Calculations on Ag7S5 (space group C2/m) with r²SCAN yield an imaginary part of the interband dielectric function at 0.5 eV of 19, an imaginary part of the interband dielectric function at 0.75 eV of 21, an imaginary part of the interband dielectric function at 1 eV of 22, an imaginary part of the interband dielectric function at 1.25 eV of 22, an imaginary part of the interband dielectric function at 1.5 eV of 7.5 and an imaginary part of the interband dielectric function at 2 eV of 2.6.
Calculations on ScAlB4 (space group Pbam) with r²SCAN yield an imaginary part of the interband dielectric function at 0.5 eV of 68, an imaginary part of the interband dielectric function at 0.75 eV of 42, an imaginary part of the interband dielectric function at 1 eV of 23, an imaginary part of the interband dielectric function at 1.25 eV of 16, an imaginary part of the interband dielectric function at 1.5 eV of 15 and an imaginary part of the interband dielectric function at 2 eV of 11.
Calculations on pyrochlore KOs2O6 with r²SCAN yield an imaginary part of the interband dielectric function at 3 eV of 4.7 and an imaginary part of the interband dielectric function at 5 eV of 2.7.
With r²SCAN, we obtain for Zr3NiPt2ZnGa2 (space group Amm2) an imaginary part of the interband dielectric function at 0.5 eV of 24, an imaginary part of the interband dielectric function at 0.75 eV of 23, an imaginary part of the interband dielectric function at 1 eV of 29, an imaginary part of the interband dielectric function at 1.25 eV of 27, an imaginary part of the interband dielectric function at 1.5 eV of 29 and an imaginary part of the interband dielectric function at 2 eV of 28.
Calculations on ZrTaPt4 (space group C2/m) with r²SCAN yield an imaginary part of the interband dielectric function at 0.5 eV of 14, an imaginary part of the interband dielectric function at 0.75 eV of 13, an imaginary part of the interband dielectric function at 1 eV of 15, an imaginary part of the interband dielectric function at 1.25 eV of 14, an imaginary part of the interband dielectric function at 1.5 eV of 11 and an imaginary part of the interband dielectric function at 2 eV of 13.
Calculations on Rh2SnSi (space group P21/c) with r²SCAN yield an imaginary part of the interband dielectric function at 3 eV of 15 and an imaginary part of the interband dielectric function at 5 eV of 11.
With r²SCAN, we obtain for HfNbMn4 (space group F-43m) an imaginary part of the interband dielectric function at 0.5 eV of 65, an imaginary part of the interband dielectric function at 0.75 eV of 53, an imaginary part of the interband dielectric function at 1 eV of 45, an imaginary part of the interband dielectric function at 1.25 eV of 38, an imaginary part of the interband dielectric function at 1.5 eV of 34 and an imaginary part of the interband dielectric function at 2 eV of 24.
Calculations on Nb2Mo8Ga (space group C2/m) with r²SCAN yield an imaginary part of the interband dielectric function at 0.5 eV of 139, an imaginary part of the interband dielectric function at 0.75 eV of 83, an imaginary part of the interband dielectric function at 1 eV of 65, an imaginary part of the interband dielectric function at 1.25 eV of 55, an imaginary part of the interband dielectric function at 1.5 eV of 46 and an imaginary part of the interband dielectric function at 2 eV of 34.
With r²SCAN, we obtain for CaPd6Au5 (space group Immm) an imaginary part of the interband dielectric function at 0.5 eV of 58, an imaginary part of the interband dielectric function at 0.75 eV of 37, an imaginary part of the interband dielectric function at 1 eV of 27, an imaginary part of the interband dielectric function at 1.25 eV of 23, an imaginary part of the interband dielectric function at 1.5 eV of 22 and an imaginary part of the interband dielectric function at 2 eV of 17.
Calculations on Ca2Ni3RhGa4 (space group P-4m2) with r²SCAN yield an imaginary part of the interband dielectric function at 0.5 eV of 103, an imaginary part of the interband dielectric function at 0.75 eV of 62, an imaginary part of the interband dielectric function at 1 eV of 38, an imaginary part of the interband dielectric function at 1.25 eV of 30, an imaginary part of the interband dielectric function at 1.5 eV of 24 and an imaginary part of the interband dielectric function at 2 eV of 15.
Calculations on Sc4RhGa2Al (space group R-3m) with r²SCAN yield an imaginary part of the interband dielectric function at 3 eV of 16 and an imaginary part of the interband dielectric function at 5 eV of 8.9.
Calculations on Sc6SnP2Se3 (space group C2/m) with r²SCAN yield an imaginary part of the interband dielectric function at 3 eV of 8.3 and an imaginary part of the interband dielectric function at 5 eV of 9.0.
With r²SCAN, we obtain for HfRhZnAl (space group F-43m) an imaginary part of the interband dielectric function at 3 eV of 19 and an imaginary part of the interband dielectric function at 5 eV of 17.
With r²SCAN, we obtain for Sc6Pt5In (space group Cmmm) an imaginary part of the interband dielectric function at 3 eV of 5.6 and an imaginary part of the interband dielectric function at 5 eV of 15.
Calculations on Ti2Ta2C3 (space group C2/m) with r²SCAN yield an imaginary part of the interband dielectric function at 3 eV of 13 and an imaginary part of the interband dielectric function at 5 eV of 11.
With r²SCAN, we obtain for CaCo2Zn (space group R3m) an imaginary part of the interband dielectric function at 0.5 eV of 56, an imaginary part of the interband dielectric function at 0.75 eV of 30, an imaginary part of the interband dielectric function at 1 eV of 17, an imaginary part of the interband dielectric function at 1.25 eV of 15, an imaginary part of the interband dielectric function at 1.5 eV of 16 and an imaginary part of the interband dielectric function at 2 eV of 16.
With r²SCAN, we obtain for AgAu2Bi2 (space group P4/mbm) an imaginary part of the interband dielectric function at 3 eV of 15 and an imaginary part of the interband dielectric function at 5 eV of 5.5.
With r²SCAN, we obtain for Nb2VRu (space group P4/mmm) an imaginary part of the interband dielectric function at 3 eV of 23 and an imaginary part of the interband dielectric function at 5 eV of 14.
Calculations on La4Ru3C5 (space group C2/m) with r²SCAN yield an imaginary part of the interband dielectric function at 3 eV of 11 and an imaginary part of the interband dielectric function at 5 eV of 6.7.
Calculations on Sc6Cu2Zn (space group Immm) with r²SCAN yield an imaginary part of the interband dielectric function at 0.5 eV of 80, an imaginary part of the interband dielectric function at 0.75 eV of 56, an imaginary part of the interband dielectric function at 1 eV of 39, an imaginary part of the interband dielectric function at 1.25 eV of 33, an imaginary part of the interband dielectric function at 1.5 eV of 24 and an imaginary part of the interband dielectric function at 2 eV of 14.
Calculations on BaSrSb2 (space group Cm) with r2SCAN+rVV10 yield an imaginary part of the interband dielectric function at 3 eV of 11 and an imaginary part of the interband dielectric function at 5 eV of 7.7.
With r²SCAN, we obtain for Ni6AuZn5 (space group P2/m) an imaginary part of the interband dielectric function at 3 eV of 8.8 and an imaginary part of the interband dielectric function at 5 eV of 6.2.
With r²SCAN, we obtain for Ta4BC2 (space group Cmcm) an imaginary part of the interband dielectric function at 0.5 eV of 52, an imaginary part of the interband dielectric function at 0.75 eV of 41, an imaginary part of the interband dielectric function at 1 eV of 37, an imaginary part of the interband dielectric function at 1.25 eV of 35, an imaginary part of the interband dielectric function at 1.5 eV of 32 and an imaginary part of the interband dielectric function at 2 eV of 25.
With r2SCAN+rVV10, we obtain for GaZr4Se8 (space group R-3m) an imaginary part of the interband dielectric function at 0.5 eV of 9.8, an imaginary part of the interband dielectric function at 0.75 eV of 3.2, an imaginary part of the interband dielectric function at 1 eV of 2.1, an imaginary part of the interband dielectric function at 1.25 eV of 2.4, an imaginary part of the interband dielectric function at 1.5 eV of 3.0 and an imaginary part of the interband dielectric function at 2 eV of 9.3.
Calculations on CoIr2Ga4 (space group R-3m) with r²SCAN yield an imaginary part of the interband dielectric function at 0.5 eV of 45, an imaginary part of the interband dielectric function at 0.75 eV of 48, an imaginary part of the interband dielectric function at 1 eV of 47, an imaginary part of the interband dielectric function at 1.25 eV of 36, an imaginary part of the interband dielectric function at 1.5 eV of 21 and an imaginary part of the interband dielectric function at 2 eV of 14.
Calculations on Au5Bi (space group Cmmm) with r²SCAN yield an imaginary part of the interband dielectric function at 0.5 eV of 73, an imaginary part of the interband dielectric function at 0.75 eV of 45, an imaginary part of the interband dielectric function at 1 eV of 40, an imaginary part of the interband dielectric function at 1.25 eV of 42, an imaginary part of the interband dielectric function at 1.5 eV of 37 and an imaginary part of the interband dielectric function at 2 eV of 23.
Calculations on RuPt3 (space group P4/mmm) with r²SCAN yield an imaginary part of the interband dielectric function at 0.5 eV of 204, an imaginary part of the interband dielectric function at 0.75 eV of 129, an imaginary part of the interband dielectric function at 1 eV of 96, an imaginary part of the interband dielectric function at 1.25 eV of 56, an imaginary part of the interband dielectric function at 1.5 eV of 38 and an imaginary part of the interband dielectric function at 2 eV of 25.
With r²SCAN, we obtain for Sc2AuGa (space group P4/mmm) an imaginary part of the interband dielectric function at 3 eV of 12 and an imaginary part of the interband dielectric function at 5 eV of 9.1.
Calculations on Sr2Cu3AgGe4 (space group P-4m2) with r²SCAN yield an imaginary part of the interband dielectric function at 0.5 eV of 60, an imaginary part of the interband dielectric function at 0.75 eV of 33, an imaginary part of the interband dielectric function at 1 eV of 28, an imaginary part of the interband dielectric function at 1.25 eV of 24, an imaginary part of the interband dielectric function at 1.5 eV of 16 and an imaginary part of the interband dielectric function at 2 eV of 7.9.
With r²SCAN, we obtain for Au2AgSn (space group Pmmn) an imaginary part of the interband dielectric function at 3 eV of 10 and an imaginary part of the interband dielectric function at 5 eV of 4.5.
Calculations on YRuIrGa2 (space group I-4m2) with r²SCAN yield an imaginary part of the interband dielectric function at 3 eV of 11 and an imaginary part of the interband dielectric function at 5 eV of 8.3.
With r²SCAN, we obtain for Cr2Ni9Ga (space group P4/mmm) an imaginary part of the interband dielectric function at 3 eV of 16 and an imaginary part of the interband dielectric function at 5 eV of 6.0.